First-principles data

We ran r2SCAN meta-GGA on Al2LaO6Sc (R32) and found that its hole effective mass mh* harmonically averaged over directions is 1.026 m₀.

We ran GGA-PBE on MgO8W2Zn (P2) (remark: doubtful) and found that its hole effective mass mh* harmonically averaged over directions is 2.362 m₀.

When 1T-SnSe2 (P-3m1) (+5.4% shear strain between [1-100] and [0001]) is calculated with TASK, the hole effective mass mh* harmonically averaged over directions is 0.980 m₀.

We ran GLLB-SC on AlGa2N3 (P3m1) (+6.75% shear strain between [1-100] and [0001]) and found that its hole effective mass mh* harmonically averaged over directions is 0.533 m₀.

We ran PBEsol+SOC on a 2D sheet of SSeW (+3.2% biaxial strain in its plane) (remark: doubtful) and found that its hole effective mass mh* harmonically averaged over directions is 1.713 m₀.

When Au4LaO8Rb (I-4) (-3.6% biaxial strain in the (001) plane, other dimensions held) is calculated with WC (remark: doubtful), the hole effective mass mh* harmonically averaged over directions is 3.613 m₀.

We ran GGA-PBEsol on Ca4Cl5F3 (P-43m) (remark: doubtful) and found that its hole effective mass mh* harmonically averaged over directions is 0.993 m₀.

When high quartz (O2Si) (+0.8% biaxial strain in the (11-20) plane) is calculated with GGA-PBE (remark: doubtful), the hole effective mass mh* harmonically averaged over directions is 2.977 m₀.

We ran GGA-PBE on AlN3Sc2 (Immm) (+0.5% biaxial strain in the (001) plane) and found that its hole effective mass mh* harmonically averaged over directions is 0.409 m₀.

We ran PW91 on MgCdPb2O4 (Pm) (+5.4% shear strain between [001] and [010]) (remark: doubtful) and found that its hole effective mass mh* harmonically averaged over directions is 2.708 m₀.

We ran PBE+D3(BJ) on Mo4S3Se2Te3 (Pm) (+1% biaxial strain in the (001) plane) and found that its hole effective mass mh* harmonically averaged over directions is 1.158 m₀, its strain energy Es is 2.283 meV per atom and its average in-plane stress (tensile positive) is 1.933 GPa.

When Al2Se4Zn (I-4) (-2% uniaxial strain along [001]) is calculated with GGA-PBE, the hole effective mass mh* harmonically averaged over directions is 0.430 m₀, the strain energy Es is 1.208 meV per atom and the uniaxial stress (+ tensile, − compressive) is -0.760 GPa.

We ran GGA-PBEsol on a 2D sheet of Bi2BrCl4I (+1% biaxial strain in its plane) and found that its hole effective mass mh* harmonically averaged over directions is 2.908 m₀, its strain energy Es is 0.371 meV per atom and its mean in-plane 2D stress (positive = tensile) is 0.164 N/m.

We ran revPBE on CaI3Rb (Pnma) and found that its hole effective mass mh* harmonically averaged over directions is 0.776 m₀.

We ran r2SCAN meta-GGA on CaO6Sc2Sn (R3) and found that its hole effective mass mh* harmonically averaged over directions is 2.960 m₀.

When BrMg2P (R3m) is calculated with r2SCAN+D3(BJ) (remark: doubtful), the hole effective mass mh* harmonically averaged over directions is 0.483 m₀.